DFT results

Ba₃FeMoO₇ in No. 107 was studied in r²SCAN+U with the gap of HSE06, with independent particles, where its extinction coefficient κ of the film at a wavelength of 248 nm equals 0.97 and its index of refraction of the film at 248 nm equals 2.05.

Within Boltzmann equation in the hybrid HSE06, Hf₄CuN₂ in No. 63 (remark: without scattering by electrons; metallic, and in good metals electrons carry most of the heat; the lattice part leaves out scattering by electrons, so may be too high) is found to have a κ_L anisotropy (max/min) at 300 K from the HSE06 phonon BTE of 1.71, a LTC in the most thermally resistive direction at 300 K from the phonon Boltzmann equation at the HSE06 level of 12.32 W/(m K), an orientationally averaged κ_ph at T = 300 K from the BTE with HSE06 force constants of 15.74 W/(m K) and an isotropically averaged κ_ph for 20 nm grains at 300 K at the HSE06 level of 4.78 W/(m K).

Within anisotropic Eliashberg theory in r²SCAN, Ti₅In₂C₃ in No. 166 is found to have a r2SCAN superconducting critical temperature from the anisotropic Eliashberg equations of 0.0 K.

CaMnO3 in Pnma was studied in Boltzmann equation in r²SCAN+U, where its wave-like tunneling fraction of the lattice thermal conductivity at 300 K from the Boltzmann transport equation with r2SCAN+U equals 7.58 % and its mean fractional phonon linewidth ⟨Γ/ω⟩ at T = 300 K from r²SCAN+U equals 1.6 %.

Within DFT (r2SCAN), CaLaMgTaO₆ in No. 4 (temperature: 300) is found to have a largest eigenvalue of κ_lat (r2SCAN, phonon BTE, T = 300 K) of 4.02 W/(m K), a directionally averaged lattice thermal conductivity κ_l at 300 K for a monoisotopic composition (Peierls–Boltzmann equation, r2SCAN) of 3.67 W/(m K), a Γ_4ph/Γ_total of heat-carrying phonons at 300 K (r2SCAN, BTE) of 4.9 %, a cutoff MFP giving half of the total lattice thermal conductivity at 300 K by the BTE with the r2SCAN meta-GGA of 55.0 nm, a phononic thermal conductivity κ_ph parallel to the crystallographic a axis at 300 K from the BTE at the r2SCAN level of 4.02 W/(m K) and a lattice contribution to the thermal conductivity along b at 300 K (Boltzmann transport, r2SCAN meta-GGA) of 3.42 W/(m K).

The (110) surface of Sr4As2O in I4/mmm was studied in r²SCAN+rVV10, where its surface energy equals 0.75 J/m^2.

Within DFT (r2SCAN), Cd2MnS3 in Cm is found to have a density of 4.32 g cm⁻³, a ΔE vs. competing phases of 13 meV per atom and a cohesive energy per atom of 3.27 eV per atom.

Experimentally, WB (I41/amd) has a formation enthalpy of -71.1 kJ/mol (tetragonal, 298 K). Within DFT (r2SCAN), α-tungsten monoboride in No. 141 is found to have a heat of formation of -0.38 eV per atom.

Within r²SCAN, with independent particles, Zr₃Al₃C₅ in No. 194 is found to have an extinction coefficient κ of the film at a wavelength of 365 nm of 1.47 and an index of refraction of the film at 365 nm of 3.09.

HgInPSe in No. 160 was studied in r²SCAN with spin-orbit coupling, where its E_inv (r2SCAN, negative for inverted bands) equals 0.19 eV.

CuGa₅Se₄S₄ in No. 111 was studied in DFT (r2SCAN), where its electronic part of the relative permittivity at the r²SCAN level equals 6.94.

The (210) face of gupeiite (triiron silicide) was studied in DFT (r2SCAN), where its surface energy equals 2.26 J/m^2.

YAM in No. 14 was studied in DFT (r2SCAN), where its total magnetic moment per atom equals 0.00 μ_B/atom.

Within r²SCAN+rVV10, BaAl2Ge2 in Pnma is found to have a net transport spin polarization along the majority-spin direction of 0.00 %, an rms Fermi velocity of 3.39 10⁵ m/s, a smallest principal plasma frequency of 0.50 eV, a ρ × λ of 236.3 10⁻¹⁶ Ω m², a (ρλ)_min (best transport axis) of 138.8 10⁻¹⁶ Ω m² and a resistivity times electron mean free path along the axis where the product is largest of 543.9 10⁻¹⁶ Ω m².

CuIn2PSe2 in I-4m2 was studied in DFT (r2SCAN), where its e-ph coupling parameter for 0.1 doped holes per atom using the r²SCAN functional equals 0.24, its logarithmic average phonon frequency ω_log at 0.1 holes per atom in r2SCAN equals 9.3 meV, its r2SCAN superconducting transition temperature from anisotropic theory with 0.1 holes per atom equals 0.0 K and its r2SCAN T_c for p-type doping of 0.1 holes per atom equals 0.0 K.

FeCrTeO₆ in No. 102 was studied in Boltzmann equation in r²SCAN, where its wave-like tunneling fraction of the lattice thermal conductivity at 300 K from the Boltzmann transport equation with r2SCAN equals 1.74 % and its average phonon linewidth-to-frequency ratio at 300 K from the Boltzmann transport equation with r2SCAN equals 0.96 %.

Within r²SCAN+rVV10, LiSn₄Se₈ in No. 216 is found to have a total magnetic moment per atom of 0.00 μ_B/atom.

Within DFT-PBEsol, Ni₂Zn₂Ge in No. 164 is found to have an incompressibility of 141 GPa.

SmNi₂As₂ in No. 129 was studied in anisotropic Eliashberg theory in r²SCAN, where its anisotropic Eliashberg Tc with the r2SCAN functional (incl. SOC correction, if any) equals 1.4 K.

Within the Bethe-Salpeter equation for an X-ray absorption spectrum (on r²SCAN's bands), holmium oxide in No. 12 (remark: at one of O's 5 sites) is found to have a Bethe–Salpeter O 1s photoabsorption cross section at the lowest-energy peak of 1.82 Mb.

Within hybrid DFT (HSE06), Mg2CdS3 in Cmc21 is found to have a theoretical E_g (direct) of 3.74 eV.

Within DFT (r2SCAN), the (101̄2) face of KVTeO₆ in No. 163 is found to have a surface energy of 0.43 J/m^2.

Sc₄HfN₄ in No. 166 was studied in r²SCAN, with independent particles, where its extinction coefficient κ of the film at a wavelength of 248 nm equals 1.20 and its index of refraction of the film at 248 nm equals 2.57.

In the lab, TiO2 (Pbca) shows a band gap of 3.2 eV (brookite). brookite TiO2 in Pbca was studied in DFT (r2SCAN), where its theoretical energy gap equals 2.73 eV.